Calculated properties

According to SCAN+rVV10, CaSe2 in C2/m has a computed smallest direct gap of 0.640 eV.
According to r²SCAN, AlGa₃P₂N₂ in Pm has a computed band gap of 0.57 eV.
According to r²SCAN, Sc3Zr in P4/mmm has a formation energy of 0.04 eV per atom.
According to HSE, HfOS in P4/nmm has a computed band gap of 1.90 eV.
At the GGA-PBEsol level, Ag₂AcBS₄ in I222 (-3.6% uniaxial strain along [100]) shows a volume of 19.2 Å³ per atom.
According to rev-vdW-DF2, W₃S₅Te in Cm (remark: doubtful: it includes the strain energy of another functional's geometry) has a formation energy of -0.79 eV per atom.
At the PET-OMat-S+D3(BJ) (machine-learned potential) level, GaPSe₄ in P4̄2c (remark: doubtful: it relaxed to a cell whose proportions differ from the given one's by over 8%) shows a volume of 27.0 Å³ per atom.
At the HSE level, AgZnCsSe₂ in Cmme shows a computed band gap of 2.81 eV.
According to PET-MAD-S 1.6 (machine-learned potential), ZnHg₃S₂Te₂ in Pmm2 (on the lattice of Cd3ZnS2Te2) has a lowest optical phonon at the zone centre (negative if imaginary) of 15.44 cm⁻¹.
At the HSE level, CdZn4Se4Te in Imm2 (at 1.5 GPa) shows a lowest optical phonon at the zone centre (negative if imaginary) of 36.14 cm⁻¹.
At the HSE level, Y₆Ge₂TeSe₃ in C2 shows a formation energy of -1.72 eV per atom.
According to BLYP, Cd₆Si₂N in Fm3̄m has a density of states within about 0.2 eV of the Fermi level of 0.370 states/eV per atom.